Simulation summary

Q: What does HSE give for RhZnAc₂O₆ (No. 14)?
A: The calculated minimum vertical gap between the valence and conduction bands is 1.58 eV.

Q: What does r²SCAN give for Heusler InAg₂Ho?
A: The plasma frequency ωp is 5.13 eV, the rms Fermi velocity ⟨v_F²⟩^(1/2) is 7.82 ×10⁵ m/s and the ρ0λ product is 15.8 ×10⁻¹⁶ Ω m².